DFT results

amorphous multicomponent oxide with In, Ga and Zn cations in a mole ratio of 3:2:1, O atom (bonded to 1 In, 2 Ga and 1 Zn; 3.59 Å from the defect) at interstitial H (charge +1; as a hydroxyl; nearest metals Ga at 2.4 Å, In at 2.6 Å, Ga at 2.7 Å, Ga at 3.1 Å and Ga at 3.2 Å) by r2SCAN meta-GGA (remark: not checked against measurements; a learned potential made the glass; includes a lasting rearrangement of the glass; without the cell's charged background, about 0.2 eV higher per unit of positive charge; with the core hole its sign may differ) -> initial-state O 1s core-level binding energy shift relative to the O average in the defect-free film 0.05 eV, defect-induced initial-state shift in the O 1s binding energy of the same atom 0.08 eV
amorphous In-Ga-Zn oxide (In:Ga:Zn = 2:3:1), O atom (bonded to 1 In and 2 Ga; 3.41 Å from the defect) at an O vacancy (charge 0; the missing O was bonded to 1 In, 2 Ga and 1 Zn; nearest metals In at 1.6 Å, Ga at 1.7 Å, Ga at 2.3 Å, Zn at 2.8 Å and Ga at 3.4 Å) by r2SCAN meta-GGA (remark: not checked against measurements; a learned potential made the glass; with the core hole its sign may differ) -> initial-state O 1s core-level binding energy shift relative to the O average in the defect-free film -0.17 eV, defect-induced initial-state shift in the O 1s binding energy of the same atom -0.10 eV
Ga₂O₃ in the amorphous state, O atom (neighbours Ga at 1.85 Å (which has 5 O), Ga at 1.89 Å (4 O), Ga at 1.90 Å (5 O); 2.39 Å from the defect) at an O vacancy (charge +2; the missing O was bonded to 4 Ga; nearest metals Ga at 2.0 Å, Ga at 2.1 Å, Ga at 2.5 Å, Ga at 2.7 Å and Ga at 3.1 Å) by r2SCAN meta-GGA (remark: not checked against measurements; a learned potential made the glass; without the cell's charged background, about 0.2 eV higher per unit of positive charge; with the core hole its sign may differ) -> initial-state O 1s core-level binding energy shift relative to the O average in the defect-free film 0.34 eV, defect-induced initial-state shift in the O 1s binding energy of the same atom 0.74 eV
amorphous In-Ga oxide (In:Ga = 1:2), O atom (bonded to 1 In and 2 Ga; 3.51 Å from the defect) (the lower in shift of 2 such) at an O vacancy (charge +2; the missing O was bonded to 2 In and 1 Ga; nearest metals In at 1.6 Å, Ga at 2.6 Å, In at 2.6 Å, Ga at 3.1 Å and Ga at 3.6 Å) by r2SCAN meta-GGA (remark: not checked against measurements; a learned potential made the glass; includes a lasting rearrangement of the glass; without the cell's charged background, about 0.2 eV higher per unit of positive charge; with the core hole its sign may differ) -> initial-state O 1s core-level binding energy shift relative to the O average in the defect-free film -0.82 eV, defect-induced initial-state shift in the O 1s binding energy of the same atom 0.04 eV
a-In-Zn-O (cation ratio In:Zn = 1:2), O atom (bonded to 2 In and 2 Zn; 3.29 Å from the defect) at interstitial H (charge +1; as a hydroxyl; nearest metals Zn at 2.4 Å, Zn at 2.5 Å, In at 2.7 Å, In at 2.7 Å and Zn at 3.0 Å) by r2SCAN meta-GGA (remark: not checked against measurements; a learned potential made the glass; without the cell's charged background, about 0.2 eV higher per unit of positive charge; with the core hole its sign may differ) -> initial-state O 1s core-level binding energy shift relative to the O average in the defect-free film -0.06 eV, defect-induced initial-state shift in the O 1s binding energy of the same atom -0.14 eV
a-In-Zn-O (cation ratio In:Zn = 1:5), O atom (of a hydroxyl; neighbours Zn at 1.94 Å (which has 4 O), Zn at 2.03 Å (4 O), Zn at 2.26 Å (4 O); H at 0.983 Å; 0.98 Å from the defect) at interstitial H (charge +1; as a hydroxyl; nearest metals Zn at 2.2 Å, Zn at 2.4 Å, Zn at 2.4 Å, Zn at 2.7 Å and In at 2.7 Å) by r2SCAN meta-GGA (remark: not checked against measurements; a learned potential made the glass; includes a lasting rearrangement of the glass; without the cell's charged background, about 0.2 eV higher per unit of positive charge; with the core hole its sign may differ) -> initial-state O 1s core-level binding energy shift relative to the O average in the defect-free film 0.80 eV, defect-induced initial-state shift in the O 1s binding energy of the same atom 1.02 eV
a-In-Zn-O (cation ratio In:Zn = 1:1), O atom (bonded to 4 In; to 3 In without the defect; 2.56 Å from the defect) at an O vacancy with one H 3.4 Å away (charge -1; as H on metal; the missing O was bonded to 3 In and 1 Zn; the metals nearest to the vacant site are Zn at 1.6 Å, In at 1.9 Å, In at 1.9 Å, In at 2.8 Å and In at 3.4 Å) by r2SCAN meta-GGA (remark: not checked against measurements; a learned potential made the glass; it may ionize in a larger cell; metals trap two of the electrons, and in HSE06 such forms are almost never as stable as charge +1; without the cell's charged background, about 0.2 eV higher per unit of positive charge; with the core hole its sign may differ) -> initial-state O 1s core-level binding energy shift relative to the O average in the defect-free film 0.27 eV, defect-induced initial-state shift in the O 1s binding energy of the same atom 0.51 eV
a-In-Ga-O (cation ratio In:Ga = 1:1), O atom (bonded to 2 In and 1 Ga; 3.88 Å from the defect) at an O vacancy (charge 0; the missing O was bonded to 3 Ga; nearest metals Ga at 1.4 Å, Ga at 1.9 Å, Ga at 2.3 Å, In at 3.4 Å and Ga at 3.7 Å) by r2SCAN meta-GGA (remark: not checked against measurements; a learned potential made the glass; with the core hole its sign may differ) -> initial-state O 1s core-level binding energy shift relative to the O average in the defect-free film -0.44 eV, defect-induced initial-state shift in the O 1s binding energy of the same atom 0.02 eV
a-In-Zn-O (cation ratio In:Zn = 5:1), O atom (bonded to 4 In; 3.97 Å from the defect) at an O vacancy holding two H (charge 0; as two H on metals; the missing O was bonded to 3 In; nearest metals In at 2.0 Å, In at 2.1 Å, In at 2.2 Å, In at 3.3 Å and Zn at 3.3 Å) by r2SCAN meta-GGA (remark: not checked against measurements; a learned potential made the glass; with the core hole its sign may differ) -> initial-state O 1s core-level binding energy shift relative to the O average in the defect-free film 0.11 eV, defect-induced initial-state shift in the O 1s binding energy of the same atom 0.10 eV
amorphous multicomponent oxide with In, Ga and Zn cations in a mole ratio of 3:1:1, O atom (bonded to 1 In and 2 Zn; 3.94 Å from the defect) at interstitial H (charge -1; as H on metal; nearest metals Zn at 1.6 Å, In at 2.3 Å, In at 2.6 Å, Zn at 3.7 Å and Ga at 3.7 Å) by r2SCAN meta-GGA (remark: not checked against measurements; a learned potential made the glass; usually not the lowest form at this charge; includes a lasting rearrangement of the glass; without the cell's charged background, about 0.2 eV higher per unit of positive charge; with the core hole its sign may differ) -> initial-state O 1s core-level binding energy shift relative to the O average in the defect-free film -0.31 eV, defect-induced initial-state shift in the O 1s binding energy of the same atom 0.02 eV
amorphous In-Ga oxide (In:Ga = 1:5), O atom (bonded to 2 In and 1 Ga; 1.52 Å from the defect) at interstitial H (charge +1; as a hydroxyl; nearest metals Ga at 2.3 Å, Ga at 2.5 Å, In at 2.8 Å, Ga at 2.8 Å and In at 3.3 Å) by r2SCAN meta-GGA (remark: not checked against measurements; a learned potential made the glass; includes a lasting rearrangement of the glass; without the cell's charged background, about 0.2 eV higher per unit of positive charge; with the core hole its sign may differ) -> initial-state O 1s core-level binding energy shift relative to the O average in the defect-free film -0.11 eV, defect-induced initial-state shift in the O 1s binding energy of the same atom 0.59 eV
a-Ga-Zn-O (cation ratio Ga:Zn = 5:1), O atom (bonded to 2 Ga and 1 Zn; 2.99 Å from the defect) at an O vacancy holding one H (charge -1; as H on metal; the missing O was bonded to 3 Ga; nearest metals Ga at 1.9 Å, Ga at 2.0 Å, Ga at 2.5 Å, Ga at 2.9 Å and Zn at 3.0 Å) by r2SCAN meta-GGA (remark: not checked against measurements; a learned potential made the glass; metals trap two of the electrons; includes a lasting rearrangement of the glass; without the cell's charged background, about 0.2 eV higher per unit of positive charge; with the core hole its sign may differ) -> initial-state O 1s core-level binding energy shift relative to the O average in the defect-free film 0.45 eV, defect-induced initial-state shift in the O 1s binding energy of the same atom -0.03 eV
amorphous In-Ga-Zn oxide (In:Ga:Zn = 1:3:6), O atom (bonded to 1 In, 1 Ga and 2 Zn; 3.72 Å from the defect) at interstitial H (charge -1; as a hydroxyl; nearest metals Zn at 2.3 Å, Zn at 2.5 Å, Ga at 2.6 Å, Ga at 2.6 Å and Zn at 2.7 Å) by r2SCAN meta-GGA (remark: not checked against measurements; a learned potential made the glass; it may ionize in a larger cell; metals trap two of the electrons, and in HSE06 such forms are almost never as stable as charge +1; without the cell's charged background, about 0.2 eV higher per unit of positive charge; with the core hole its sign may differ) -> initial-state O 1s core-level binding energy shift relative to the O average in the defect-free film 0.35 eV, defect-induced initial-state shift in the O 1s binding energy of the same atom 0.13 eV
a-Ga-Zn-O (cation ratio Ga:Zn = 2:1), O atom (bonded to 1 Ga and 3 Zn; 2.74 Å from the defect) at an O vacancy holding two H (charge 0; as two H on metals; the missing O was bonded to 2 Ga and 2 Zn; nearest metals Ga at 2.2 Å, Ga at 2.4 Å, Zn at 2.5 Å, Zn at 2.6 Å and Ga at 3.6 Å) by r2SCAN meta-GGA (remark: not checked against measurements; a learned potential made the glass; with the core hole its sign may differ) -> initial-state O 1s core-level binding energy shift relative to the O average in the defect-free film 0.11 eV, defect-induced initial-state shift in the O 1s binding energy of the same atom -0.02 eV
a-Ga-Zn-O (cation ratio Ga:Zn = 1:2), O atom (bonded to 2 Ga and 2 Zn; 3.86 Å from the defect) at interstitial H (charge +1; as a hydroxyl; nearest metals Zn at 2.5 Å, Ga at 2.5 Å, Zn at 2.6 Å, Zn at 2.9 Å and Zn at 3.1 Å) by r2SCAN meta-GGA (remark: not checked against measurements; a learned potential made the glass; without the cell's charged background, about 0.2 eV higher per unit of positive charge; with the core hole its sign may differ) -> initial-state O 1s core-level binding energy shift relative to the O average in the defect-free film 0.40 eV, defect-induced initial-state shift in the O 1s binding energy of the same atom 0.29 eV
a-In-Ga-O (cation ratio In:Ga = 2:1), O atom (bonded to 1 In and 2 Ga; 3.04 Å from the defect) at interstitial H (charge -1; as H on metal; nearest metals In at 1.9 Å, In at 1.9 Å, Ga at 2.3 Å, In at 3.2 Å and Ga at 3.3 Å) by r2SCAN meta-GGA (remark: not checked against measurements; a learned potential made the glass; usually not the lowest form at this charge; without the cell's charged background, about 0.2 eV higher per unit of positive charge; with the core hole its sign may differ) -> initial-state O 1s core-level binding energy shift relative to the O average in the defect-free film 0.21 eV, defect-induced initial-state shift in the O 1s binding energy of the same atom -0.13 eV
amorphous Ga-Zn oxide (Ga:Zn = 1:5), O atom (bonded to 4 Zn; 3.69 Å from the defect) at an O vacancy with one H 2.6 Å away (charge -1; as H on metal; the missing O was bonded to 1 Ga and 2 Zn; the metals nearest to the vacant site are Zn at 1.4 Å, Zn at 1.5 Å, Zn at 1.8 Å, Ga at 2.5 Å and Zn at 2.9 Å) by r2SCAN meta-GGA (remark: not checked against measurements; a learned potential made the glass; it may ionize in a larger cell; metals trap two of the electrons, and in HSE06 such forms are almost never as stable as charge +1; without the cell's charged background, about 0.2 eV higher per unit of positive charge; with the core hole its sign may differ) -> initial-state O 1s core-level binding energy shift relative to the O average in the defect-free film -0.28 eV, defect-induced initial-state shift in the O 1s binding energy of the same atom 0.01 eV
amorphous In-Ga-Zn oxide (In:Ga:Zn = 1:1:4), O atom (neighbours Ga at 1.85 Å (which has 4 O), Zn at 1.91 Å (4 O), In at 2.11 Å (5 O)), defect-free, quenched sample 5 by r2SCAN meta-GGA (remark: not checked against measurements; a learned potential made the glass) -> initial-state O 1s core-level binding energy shift relative to the O average in the defect-free film -0.46 eV
amorphous multicomponent oxide with In, Ga and Zn cations in a mole ratio of 3:1:2, O atom (bonded to 1 In, 1 Ga and 2 Zn; 3.54 Å from the defect) at an O vacancy (charge 0; the missing O was bonded to 3 In and 1 Ga; nearest metals In at 1.5 Å, Ga at 1.8 Å, In at 2.3 Å, In at 2.4 Å and Zn at 3.0 Å) by r2SCAN meta-GGA (remark: not checked against measurements; a learned potential made the glass; it may ionize in a larger cell; with the core hole its sign may differ) -> initial-state O 1s core-level binding energy shift relative to the O average in the defect-free film -0.26 eV, defect-induced initial-state shift in the O 1s binding energy of the same atom -0.07 eV
amorphous multicomponent oxide with In, Ga and Zn cations in a mole ratio of 1:3:2, O atom (bonded to 2 Ga and 1 Zn; 1.67 Å from the defect) at interstitial H (charge +1; as a hydroxyl; nearest metals Zn at 2.3 Å, Ga at 2.3 Å, Zn at 2.8 Å, Ga at 2.9 Å and Ga at 3.0 Å) by r2SCAN meta-GGA (remark: not checked against measurements; a learned potential made the glass; includes a lasting rearrangement of the glass; without the cell's charged background, about 0.2 eV higher per unit of positive charge; with the core hole its sign may differ) -> initial-state O 1s core-level binding energy shift relative to the O average in the defect-free film 0.09 eV, defect-induced initial-state shift in the O 1s binding energy of the same atom 0.34 eV
amorphous multicomponent oxide with In, Ga and Zn cations in a mole ratio of 2:1:3, O atom (bonded to 1 In and 2 Ga; 2.88 Å from the defect) at an O vacancy holding one H (charge +1; as H on metal; the missing O was bonded to 1 Ga and 3 Zn; nearest metals Zn at 1.8 Å, Zn at 2.0 Å, Zn at 2.3 Å, Ga at 2.9 Å and Zn at 3.4 Å) by r2SCAN meta-GGA (remark: not checked against measurements; a learned potential made the glass; without the cell's charged background, about 0.2 eV higher per unit of positive charge; with the core hole its sign may differ) -> initial-state O 1s core-level binding energy shift relative to the O average in the defect-free film -0.02 eV, defect-induced initial-state shift in the O 1s binding energy of the same atom -0.12 eV
amorphous In-Ga-Zn oxide (In:Ga:Zn = 10:1:1), O atom (bonded to 3 In and 1 Zn; 3.96 Å from the defect) at interstitial H (charge -1; as a hydroxyl; nearest metals Ga at 2.7 Å, Zn at 2.7 Å, In at 2.8 Å, In at 3.0 Å and In at 3.2 Å) by r2SCAN meta-GGA (remark: not checked against measurements; a learned potential made the glass; it may ionize in a larger cell; metals trap two of the electrons, and in HSE06 such forms are almost never as stable as charge +1; includes a lasting rearrangement of the glass; without the cell's charged background, about 0.2 eV higher per unit of positive charge; with the core hole its sign may differ) -> initial-state O 1s core-level binding energy shift relative to the O average in the defect-free film -0.01 eV, defect-induced initial-state shift in the O 1s binding energy of the same atom -0.10 eV
amorphous multicomponent oxide with In, Ga and Zn cations in a mole ratio of 1:4:1, O atom (bonded to 2 Ga and 1 Zn; 3.31 Å from the defect) at interstitial H (charge -1; as a hydroxyl; nearest metals Ga at 2.5 Å, Zn at 2.7 Å, In at 2.7 Å, Ga at 3.0 Å and In at 3.0 Å) by r2SCAN meta-GGA (remark: not checked against measurements; a learned potential made the glass; it may ionize in a larger cell; metals trap two of the electrons, and in HSE06 such forms are almost never as stable as charge +1; includes a lasting rearrangement of the glass; without the cell's charged background, about 0.2 eV higher per unit of positive charge; with the core hole its sign may differ) -> initial-state O 1s core-level binding energy shift relative to the O average in the defect-free film 0.52 eV, defect-induced initial-state shift in the O 1s binding energy of the same atom -0.07 eV
amorphous InGaZnO4 (cooled at 3 K/ps), O atom (bonded to 2 In and 1 Zn; to 2 In and 2 Zn without the defect; 3.69 Å from the defect) at an O vacancy with one H 3.6 Å away (charge -1; as H on metal; the missing O was bonded to 2 In and 1 Zn; the metals nearest to the vacant site are Zn at 1.4 Å, Ga at 1.5 Å, In at 2.4 Å, Zn at 2.9 Å and Zn at 3.5 Å) by r2SCAN meta-GGA (remark: not checked against measurements; a learned potential made the glass; metals trap two of the electrons, and in HSE06 such forms are almost never as stable as charge +1; without the cell's charged background, about 0.2 eV higher per unit of positive charge; with the core hole its sign may differ) -> initial-state O 1s core-level binding energy shift relative to the O average in the defect-free film -0.65 eV, defect-induced initial-state shift in the O 1s binding energy of the same atom -0.56 eV
amorphous In-Zn oxide (In:Zn = 2:1), O atom (bonded to 2 In and 1 Zn; to 3 In and 1 Zn without the defect; 3.10 Å from the defect) at an O vacancy (charge +2; the missing O was bonded to 3 In; nearest metals In at 2.3 Å, In at 2.7 Å, In at 2.8 Å, Zn at 2.9 Å and Zn at 3.0 Å) by r2SCAN meta-GGA (remark: not checked against measurements; a learned potential made the glass; includes a lasting rearrangement of the glass; without the cell's charged background, about 0.2 eV higher per unit of positive charge; with the core hole its sign may differ) -> initial-state O 1s core-level binding energy shift relative to the O average in the defect-free film 0.22 eV, defect-induced initial-state shift in the O 1s binding energy of the same atom 0.31 eV
amorphous multicomponent oxide with In, Ga and Zn cations in a mole ratio of 5:1:3, O atom (bonded to 3 In and 1 Zn; 2.70 Å from the defect) at an O vacancy holding one H (charge -1; as H on metal; the missing O was bonded to 4 In; nearest metals In at 1.7 Å, In at 1.8 Å, In at 2.2 Å, In at 2.4 Å and Zn at 3.2 Å) by r2SCAN meta-GGA (remark: not checked against measurements; a learned potential made the glass; it may ionize in a larger cell; metals trap two of the electrons, and in HSE06 such forms are almost never as stable as charge +1; without the cell's charged background, about 0.2 eV higher per unit of positive charge; with the core hole its sign may differ) -> initial-state O 1s core-level binding energy shift relative to the O average in the defect-free film -0.17 eV, defect-induced initial-state shift in the O 1s binding energy of the same atom -0.01 eV
a-In-Ga-O (cation ratio In:Ga = 3:1), O atom (bonded to 2 In and 1 Ga; 3.29 Å from the defect) at an O vacancy (charge 0; the missing O was bonded to 2 In and 1 Ga; nearest metals In at 1.9 Å, In at 2.1 Å, Ga at 2.1 Å, In at 3.4 Å and In at 3.5 Å) by r2SCAN meta-GGA (remark: not checked against measurements; a learned potential made the glass; it may ionize in a larger cell; with the core hole its sign may differ) -> initial-state O 1s core-level binding energy shift relative to the O average in the defect-free film -0.51 eV, defect-induced initial-state shift in the O 1s binding energy of the same atom 0.05 eV
amorphous In-Ga-Zn oxide (In:Ga:Zn = 5:1:6), O atom (bonded to 3 In; to 4 In without the defect; 2.75 Å from the defect) at an O vacancy with one H 2.7 Å away (charge -1; as H on metal; the missing O was bonded to 1 In, 1 Ga and 1 Zn; the metals nearest to the vacant site are Ga at 1.6 Å, Zn at 1.7 Å, In at 2.3 Å, Zn at 3.2 Å and Zn at 3.7 Å) by r2SCAN meta-GGA (remark: not checked against measurements; a learned potential made the glass; it may ionize in a larger cell; metals trap two of the electrons, and in HSE06 such forms are almost never as stable as charge +1; without the cell's charged background, about 0.2 eV higher per unit of positive charge; with the core hole its sign may differ) -> initial-state O 1s core-level binding energy shift relative to the O average in the defect-free film -0.25 eV, defect-induced initial-state shift in the O 1s binding energy of the same atom -0.24 eV
amorphous multicomponent oxide with In, Ga and Zn cations in a mole ratio of 2:1:2, O atom (bonded to 3 In; 3.69 Å from the defect) at interstitial H (charge +1; as a hydroxyl; nearest metals In at 2.6 Å, Zn at 2.7 Å, In at 2.7 Å, Ga at 2.7 Å and In at 3.0 Å) by r2SCAN meta-GGA (remark: not checked against measurements; a learned potential made the glass; without the cell's charged background, about 0.2 eV higher per unit of positive charge; with the core hole its sign may differ) -> initial-state O 1s core-level binding energy shift relative to the O average in the defect-free film -0.40 eV, defect-induced initial-state shift in the O 1s binding energy of the same atom 0.09 eV